Computed values

| formula | space group | system | method | remark | result |
|---|---|---|---|---|---|
| Cl₄LiTl | C2/m | atomically thin sheet, N = 2 layers | LDA | - | average electron effective mass 0.53 m_e |
| Fe₂Ge₂Th | I4/mmm | Bi_Ge center, sublattice concentration 1/10 | r²SCAN | - | density of states within about 0.4 eV of the Fermi energy 0.687 states/eV per atom |
| Ti5O2 | C2/c | (001) surface, 8.0 Å film | LDA | - | density of states within about 0.2 eV of the Fermi energy 0.923 states/eV per atom |
| ZrTiCuAu3 | Imm2 | - | BEEF-vdW | - | density of states within about 0.4 eV of the Fermi energy 0.573 states/eV per atom; spin polarisation of the electronic states near the Fermi level 23.39 %; max. atomic spin moment ms 0.617 μB |
| SeTe₇TiZr₃ | P3m1 | - | rev-vdW-DF2 | - | density of states within about 0.4 eV of the Fermi energy 0.456 states/eV per atom |
| IrNiSrZn | R3m | Niᵢ⁰ center, 32-atom simulation cell, with respect to the elemental phases | TM | doubtful: it includes the strain energy of another functional's geometry | energy of formation 1.3 eV |
| STa₂ | - | atomically thin sheet | r²SCAN | - | lattice constant a 3.317 Å; distance between the outermost atomic planes 6.929 Å |
| NiAu4Cu3Sn4 | Pmmm | neutral Sn-on-Cu antisite (site 3 of 3), 24-atom cell | r²SCAN+SOC | - | density of states within about 0.4 eV of the Fermi energy 0.361 states/eV per atom |
| Ba3Li2ZnCd3Ga6 | C2 | - | r²SCAN | - | ΔEf -0.3 eV per atom |
| layered lithium niobite | - | Fe_Nb center, sublattice concentration 1/8 | PBEsol | - | substitution energy E_sub 3.5 eV |
| KNaRbSb | F4̄3m | - | WC | - | elastic tensor component C44 10.59 GPa; Poisson's ratio (Voigt–Reuss–Hill average) 0.262; longitudinal wave velocity of the polycrystalline aggregate 2.937 km s⁻¹; polycrystalline shear wave velocity 1.667 km s⁻¹; Debye temperature from elastic constants 170.2 K |
| InIr | C2/m | (100) slab, 6.5 Å thick film | HSE06 | doubtful: it includes the strain energy of another functional's geometry | specific surface energy 1.1 J m⁻² |